First-principles data

Within LDA, Hf<sub>4</sub>Fe<sub>3</sub>Ir intermetallic [P4/mmm, tetragonal] is found to have a cell volume per atom of 15 Å³/atom. Within MACE-MPA-0 (machine-learned potential), yttrium germanide (YGe<sub>3</sub>) [I4/mmm, tetragonal] is found to have a cell volume per atom of 20 Å³/atom.